With DFT-r2SCAN, we obtain for Y2AuCu (#225) an elastic modulus C44 of 36.02 GPa, a Hill-averaged Poisson ratio of 0.321, an isotropic aggregate V_P of 4.010 km/s, a shear sound speed (polycrystalline) of 2.060 km/s and a Debye temperature derived from elastic moduli of 245.2 K.
Calculations on Sr2MgSe3 (#164) with PET-OMAD-S (machine-learned potential) yield an elastic modulus C44 of 34.34 GPa, a Hill-averaged Poisson ratio of 0.262, an isotropic aggregate V_P of 4.335 km/s, a shear sound speed (polycrystalline) of 2.461 km/s and a Debye temperature derived from elastic moduli of 273.9 K.
With rVV10, we obtain for Bi2Sb2Te3 (#166) an elastic modulus C44 of 27.23 GPa, a Hill-averaged Poisson ratio of 0.269, an isotropic aggregate V_P of 2.978 km/s, a shear sound speed (polycrystalline) of 1.673 km/s and a Debye temperature derived from elastic moduli of 169.5 K.
Calculations on Ti8Ru3Pd (#123) with PET-OMat-S (machine-learned potential) yield an elastic modulus C44 of 69.79 GPa, a Hill-averaged Poisson ratio of 0.300, an isotropic aggregate V_P of 5.876 km/s, a shear sound speed (polycrystalline) of 3.138 km/s and a Debye temperature derived from elastic moduli of 418.5 K.
Calculations on Fe4CoGa5 (P4/mmm) with PET-OMat-S (machine-learned potential) yield an elastic modulus C44 of 98.11 GPa, a Hill-averaged Poisson ratio of 0.335, an isotropic aggregate V_P of 5.412 km/s, a shear sound speed (polycrystalline) of 2.698 km/s and a Debye temperature derived from elastic moduli of 392.9 K.
Calculations on In4GaBN6 (#143) with SevenNet-l3i5+D3(BJ) (machine-learned potential) yield an elastic modulus C44 of 56.71 GPa, a Hill-averaged Poisson ratio of 0.317, an isotropic aggregate V_P of 5.894 km/s, a shear sound speed (polycrystalline) of 3.048 km/s and a Debye temperature derived from elastic moduli of 431.9 K.
With PET-OMat-S (machine-learned potential), we obtain for Sc4AgNi2Li (#166) an elastic modulus C44 of 25.69 GPa, a Hill-averaged Poisson ratio of 0.345, an isotropic aggregate V_P of 4.846 km/s, a shear sound speed (polycrystalline) of 2.359 km/s and a Debye temperature derived from elastic moduli of 302.9 K.
Calculations on NbW8 (I4/mmm) with GFN1-xTB (tight binding) yield an elastic modulus C44 of 187.3 GPa, a Hill-averaged Poisson ratio of 0.289, an isotropic aggregate V_P of 5.339 km/s, a shear sound speed (polycrystalline) of 2.907 km/s and a Debye temperature derived from elastic moduli of 377.3 K.
With Stillinger-Weber (force field), we obtain for CdHg3Zn3Te7 (#160) an elastic modulus C44 of 14.48 GPa, a Hill-averaged Poisson ratio of 0.334, an isotropic aggregate V_P of 3.227 km/s, a shear sound speed (polycrystalline) of 1.610 km/s and a Debye temperature derived from elastic moduli of 170.7 K.
With PET-OMAD-S (machine-learned potential), we obtain for Ga5Al2As4P3 (#160) an elastic modulus C44 of 34.76 GPa, a Hill-averaged Poisson ratio of 0.264, an empirical-model Hv of 5.990 GPa, an isotropic aggregate V_P of 5.328 km/s, a shear sound speed (polycrystalline) of 3.016 km/s and a Debye temperature derived from elastic moduli of 358.4 K.
Calculations on In7P5As2 (I-4m2) with PET-OMAD-S (machine-learned potential) yield an elastic modulus C44 of 39.77 GPa, a Hill-averaged Poisson ratio of 0.294, an empirical-model Hv of 4.478 GPa, an isotropic aggregate V_P of 4.499 km/s, a shear sound speed (polycrystalline) of 2.430 km/s and a Debye temperature derived from elastic moduli of 272.0 K.
With PET-OMat-S (machine-learned potential), we obtain for MgCrIn4Se8 (#160) an elastic modulus C44 of 14.55 GPa, a Hill-averaged Poisson ratio of 0.347, an isotropic aggregate V_P of 3.693 km/s, a shear sound speed (polycrystalline) of 1.787 km/s and a Debye temperature derived from elastic moduli of 200.7 K.
With PET-OMat-S (machine-learned potential), we obtain for K2CdCl2Br2 (I4/mmm) an elastic modulus C44 of 4.63 GPa, a Hill-averaged Poisson ratio of 0.327, an isotropic aggregate V_P of 3.017 km/s, a shear sound speed (polycrystalline) of 1.529 km/s and a Debye temperature derived from elastic moduli of 158.7 K.
With SevenNet-0 (machine-learned potential), we obtain for Hg2Mg3Se5 (R3m) an elastic modulus C44 of 12.38 GPa, a Hill-averaged Poisson ratio of 0.353, an isotropic aggregate V_P of 3.564 km/s, a shear sound speed (polycrystalline) of 1.700 km/s and a Debye temperature derived from elastic moduli of 186.3 K.
Calculations on HfZr2NbS8 (#139) with MACE-MPA-0 (machine-learned potential) yield an elastic modulus C44 of 3.85 GPa and a Hill-averaged Poisson ratio of 0.440.
Calculations on HfGeSe4 (#88) with SevenNet-l3i5 (machine-learned potential) yield an elastic modulus C44 of 22.13 GPa, a Hill-averaged Poisson ratio of 0.359, an isotropic aggregate V_P of 3.892 km/s, a shear sound speed (polycrystalline) of 1.824 km/s and a Debye temperature derived from elastic moduli of 213.1 K.
With PET-MAD-S 1.6 (machine-learned potential), we obtain for LaAgAsF (#129) an elastic modulus C44 of 44.17 GPa, a Hill-averaged Poisson ratio of 0.300, an isotropic aggregate V_P of 4.215 km/s, a shear sound speed (polycrystalline) of 2.252 km/s and a Debye temperature derived from elastic moduli of 279.6 K.
Calculations on Nb4W3Mo2 (#164) with MACE-MPA-0 (machine-learned potential) yield an elastic modulus C44 of 125.9 GPa, a Hill-averaged Poisson ratio of 0.351, an isotropic aggregate V_P of 5.710 km/s, a shear sound speed (polycrystalline) of 2.732 km/s and a Debye temperature derived from elastic moduli of 356.7 K.
With SevenNet-l3i5 (machine-learned potential), we obtain for FeMn5 (#123) an elastic modulus C44 of 154.8 GPa, a Hill-averaged Poisson ratio of 0.346, an isotropic aggregate V_P of 6.638 km/s, a shear sound speed (polycrystalline) of 3.224 km/s and a Debye temperature derived from elastic moduli of 490.0 K.
With PET-OMat-S (machine-learned potential), we obtain for EuNiCu2 (#160) an elastic modulus C44 of 16.57 GPa, a Hill-averaged Poisson ratio of 0.298, an isotropic aggregate V_P of 3.670 km/s, a shear sound speed (polycrystalline) of 1.969 km/s and a Debye temperature derived from elastic moduli of 248.5 K.
Calculations on In4B2P3As3 (#156) with GAM yield an elastic modulus C44 of 30.95 GPa, a Hill-averaged Poisson ratio of 0.364, an empirical-model Hv of 2.698 GPa, an isotropic aggregate V_P of 4.167 km/s, a shear sound speed (polycrystalline) of 1.929 km/s and a Debye temperature derived from elastic moduli of 227.4 K.
Calculations on Sr3Tl (#123) (using the Sr3Al cell parameters) with HSE12s yield an elastic modulus C44 of 15.66 GPa, a Hill-averaged Poisson ratio of 0.263, an isotropic aggregate V_P of 2.829 km/s, a shear sound speed (polycrystalline) of 1.604 km/s and a Debye temperature derived from elastic moduli of 151.1 K.
Calculations on Gd2CoAl4Si2 (#139) with PET-OMat-S (machine-learned potential) yield an elastic modulus C44 of 53.92 GPa, a Hill-averaged Poisson ratio of 0.213, an isotropic aggregate V_P of 5.663 km/s, a shear sound speed (polycrystalline) of 3.420 km/s and a Debye temperature derived from elastic moduli of 427.0 K.
With MACE-MPA-0 (machine-learned potential), we obtain for YZr2Co3 (P4/mmm) an elastic modulus C44 of 26.36 GPa, a Hill-averaged Poisson ratio of 0.344, an isotropic aggregate V_P of 4.752 km/s, a shear sound speed (polycrystalline) of 2.319 km/s and a Debye temperature derived from elastic moduli of 300.5 K.